DFT results

r²SCAN gives orthorhombic Ti3CoAu (Cmcm, No. 63) a NN Ti–Co separation of 2.51 Å, a nearest-neighbour Ti–Ti distance of 2.77 Å and a NN Ti–Au separation of 2.86 Å.

r2SCAN+rVV10 gives monoclinic C16H14N4O6 (C2/c, No. 15) an average atomic basin volume of carbon from Bader analysis of 8.7 Å³, an average atomic basin volume of hydrogen from Bader analysis of 3.8 Å³, an average atomic basin volume of oxygen from Bader analysis of 17.4 Å³ and an average atomic basin volume of nitrogen from Bader analysis of 14.7 Å³.

r²SCAN predicts that cubic ScZrCoZn (F-43m, No. 216) has an interband part of Im ε(ω) at a photon energy of 0.5 eV of 34, an interband part of Im ε(ω) at a photon energy of 0.75 eV of 43, an interband part of Im ε(ω) at a photon energy of 1 eV of 27, an interband part of Im ε(ω) at a photon energy of 1.25 eV of 18, an interband part of Im ε(ω) at a photon energy of 1.5 eV of 17 and an interband part of Im ε(ω) at a photon energy of 2 eV of 17.

HSE gives triclinic TlInH (P1, No. 1) a computed electronic band gap Eg with SOC included of 0.00 eV.

r2SCAN+U gives monoclinic Sr2ScNpO6 (P21/c, No. 14) a number of electrons in occupied 3d states per Sc atom of 1.2, an occupied Sc 3d band center relative to the valence band maximum of -3.67 eV, a number of electrons in occupied 6d states per Np atom of 1.7, an occupied Np 6d band center relative to the valence band maximum of -4.13 eV, a number of electrons in occupied 5f states per Np atom of 3.6 and an occupied Np 5f band center relative to the valence band maximum of -1.84 eV.

r²SCAN gives tetragonal SmMnSbO (P4/nmm, No. 129) a hole effective mass in the ab plane of 0.35 m_0 and a m*h,∥c of 14 m_0.

r2SCAN+rVV10 shifted to the HSE06 gap gives trigonal KPbDyBr6 (P-31c, No. 163) (remark: 4f levels left out) an absorption threshold for vertical transitions at α = 1 μm⁻¹ of 5.12 eV, a computed energy difference ΔE (absorption onset minus band gap) of 0.12 eV, an absorption threshold for vertical transitions at α = 10 μm⁻¹ of 5.14 eV, a coefficient of direct absorption for 589 nm light of 0.00 per μm and an ideal solar cell efficiency η (thickness L = 0.5 μm, direct absorption) of 0.0 %.

r²SCAN predicts that hexagonal Sr3ZnAl3Ge2 (P-62m, No. 189) (remark: metallic, and in good metals electrons carry most of the heat) has a bulk modulus divided by modulus of rigidity of 1.68, a vl of 4.62 km s⁻¹, a speed of sound (transverse waves) of 2.66 km s⁻¹, a Debye velocity of 2.95 km s⁻¹, a Debye temperature of 306 K and a theoretical minimum κL of 0.67 W/mK.

r²SCAN gives MgCu4Si2 (R-3m) an unscreened Drude ħω_p of 7.01 eV, a smallest principal Drude plasma energy ħω_p of 6.51 eV, a lowest plasmon energy of 16.35 eV, a quasi-static Q_LSPR (−ε1/ε2) at 633 nm of 0.05, a solar absorptance at zero transmittance of 36 % and a T_vis of a 10 nm film of 25 %.

r²SCAN predicts that Ga2SiS (I-42d) has an occupied S 3p band center relative to the valence band maximum of -3.96 eV.

r²SCAN gives Nb3Ir2In3 (P-62m) a computed electronic band gap Eg with SOC included of 0.00 eV.

r²SCAN gives the 193Ir Mössbauer effect in tetragonal NiIr2Pt (I-4m2, No. 119) a ⟨δ⟩ relative to Ir metal of 0.08 mm/s.

r²SCAN gives orthorhombic Y6Rh5Ga (Immm, No. 71) a reflection dip wavelength λ_dip of 520 nm and a minimum reflectance of the dip of 35 %.

r2SCAN+U predicts that monoclinic VBO3 (vanadium borate) (P21/m, No. 11) has an electron DOS mass mde of 6.4 m_0, an effective DOS Nc (T = 300 K) of 4.1e+20 cm^-3, a splitting between the lowest CB and the next like-spin CB of 0.00 eV, an energy offset to the CBM of the other spin channel of 1.23 eV, a hole mass of 7.0 m_0 and a valence-band density-of-states effective mass of 12 m_0.

r²SCAN predicts that rhombohedral LaCu9Ag2 (R-3m, No. 166) has a nearest-neighbour Cu–Cu distance of 2.42 Å, a NN Cu–Ag separation of 2.80 Å and a NN La–Cu separation of 2.89 Å.

r²SCAN gives tetragonal BaRhSn (P4/nmm, No. 129) a barium electric field gradient (Vzz) of -1.37 ×10²¹ V/m², a quadrupole asymmetry parameter for barium of 0.00, a magnitude of CQ(Ba) of 7.80 MHz, a highest-frequency Ba NQR line of 3.90 MHz, a rhodium electric field gradient (Vzz) of -3.04 ×10²¹ V/m² and a quadrupole asymmetry parameter for rhodium of 0.00.